Computed values

Q: What does DFT (PBEsol) give for tin nitride in I-43d, #220?
A: The G_VRH is 39.49 GPa, the E_VRH is 101.0 GPa, the elastic modulus C11 is 96.81 GPa, the elastic modulus C12 is 65.51 GPa and the elastic modulus C44 is 72.03 GPa.
In experiments on Sn3N4 (γ, spinel, Fd-3m), the shear modulus is 64 GPa (nanoindentation).

Q: What does PET-OMat-S (machine-learned potential) give for KTiAsCl2 in P-6m2, #187?
A: The G_VRH is 9.06 GPa, the E_VRH is 24.92 GPa, the elastic modulus C11 is 49.12 GPa, the elastic modulus C12 is 44.03 GPa, the elastic modulus C13 is 14.28 GPa and the elastic modulus C33 is 59.96 GPa.

Q: What does PET-MAD-S 1.6 (machine-learned potential) give for SiC in P3m1?
A: The G_VRH is 164.6 GPa, the E_VRH is 387.1 GPa, the elastic modulus C11 is 459.8 GPa, the elastic modulus C12 is 101.8 GPa, the elastic modulus C13 is 37.31 GPa and the elastic modulus C33 is 520.9 GPa.
In the lab, SiC (mixed 4H and 6H, P63mc) shows a Young's modulus of 440 GPa (ceramic, 1 wt% C added, 0.22 wt% O in powder, mainly 6H). In the lab, SiC (α, P63mc) shows a shear modulus of 200 GPa.

Q: What does SevenNet-l3i5 (machine-learned potential) give for HfTi4V2N7 in R3m, #160?
A: The G_VRH is 110.6 GPa, the E_VRH is 297.4 GPa, the elastic modulus C11 is 458.2 GPa, the elastic modulus C12 is 256.3 GPa, the elastic modulus C13 is 249.5 GPa and the elastic modulus C33 is 445.8 GPa.